DFT results

r²SCAN+rVV10 run on Si₀.₅₆Y₀.₃₁B₀.₁₃O₁.₇₈ glass (remark: a learned potential made the glass) finished: harmonic heat capacity (500 K) = 0.767 J/(g K), harmonic heat capacity (600 K) = 0.811 J/(g K)
r²SCAN+rVV10 run on Al₀.₅₆B₀.₃₃Si₀.₁₁O₁.₅₅₅ glass (remark: a learned potential made the glass) finished: density = 2.641 g/cm³, Young's modulus = 109.030 GPa, mean coordination of the cations = 4.004, mean bond length = 1.680 Å, formation energy = -2.938 eV/atom
r²SCAN+rVV10 run on amorphous Si79Ca21 oxynitride with 32% N (remark: a learned potential made the glass) finished: mean Born charge (Ca) = 2.40 e, mean Born charge (N) = -2.15 e, mean Born charge (O) = -1.85 e, mean Born charge (Si) = 3.16 e
r²SCAN+rVV10 run on amorphous Si66B34 oxynitride with 59% N (remark: a learned potential made the glass) finished: electronic dielectric constant = 3.14, static dielectric constant = 5.75
a learned potential run on Si₀.₅₇Sc₀.₂₉Y₀.₀₈Al₀.₀₆O₁.₇₈₅ glass finished: density = 2.907 g/cm³, number density = 73.495 atoms/nm³, mean coordination of the cations = 4.681
a learned potential run on amorphous Si64Al36 oxynitride with 27% N finished: density = 2.674 g/cm³, number density = 79.903 atoms/nm³, mean coordination of the cations = 4.093
r²SCAN+rVV10 run on Ge₀.₂₁Sb₀.₃₆Se₀.₄₃ glass (remark: a learned potential made the glass) finished: density = 5.218 g/cm³, Young's modulus = 26.140 GPa, mean coordination = 2.877, mean bond length = 2.622 Å, formation energy = -0.079 eV/atom
r²SCAN with HSE06's shift run on Al₀.₆₃Hf₀.₂₂Ti₀.₁La₀.₀₅O₁.₆₆ glass (remark: a learned potential made the glass) finished: calculated Tauc gap = 4.307 eV, refractive index at 633 nm = 1.876